Calculated properties

With DFT (r2SCAN), we obtain for La1 O2 Sb1 Se1 (Cmcm) a nearest-neighbour Sb–O distance of 2.12 Å, a nearest-neighbour La–O distance of 2.54 Å and a nearest-neighbour La–Se distance of 3.10 Å. With DFT (r2SCAN), we obtain for HfSb (P63/mmc) a nearest-neighbour Hf–Sb distance of 2.92 Å. With r2SCAN+rVV10, we obtain for Na3 Pr2 Se6 Sm1 (C2/m) a nearest-neighbour Sm–Se distance of 2.93 Å, a nearest-neighbour Pr–Se distance of 2.97 Å and a nearest-neighbour Na–Se distance of 3.02 Å. With r2SCAN+rVV10, we obtain for Br6 Sn2 Zn1 (C2/c) a nearest-neighbour Zn–Br distance of 2.41 Å and a nearest-neighbour Sn–Br distance of 2.72 Å. With DFT (r2SCAN), we obtain for Ga2 In1 Y1 (P4/mmm) a nearest-neighbour In–Ga distance of 3.07 Å and a nearest-neighbour Y–Ga distance of 3.07 Å. With r2SCAN+rVV10, we obtain for Cl2 I1 Ru1 (Cmcm) a nearest-neighbour Ru–Cl distance of 2.36 Å and a nearest-neighbour Ru–I distance of 2.67 Å. Calculations on SrCaAgSn (F-43m) with DFT (r2SCAN) yield a nearest-neighbour Ca–Ag distance of 3.35 Å, a nearest-neighbour Sr–Ag distance of 3.35 Å and a nearest-neighbour Sr–Sn distance of 3.35 Å. Calculations on Ba2 Bi2 S1 Sc2 (I4/mmm) with r2SCAN+rVV10 yield a nearest-neighbour Sc–S distance of 2.47 Å, a nearest-neighbour Ba–S distance of 3.10 Å and a nearest-neighbour Sc–Bi distance of 3.24 Å.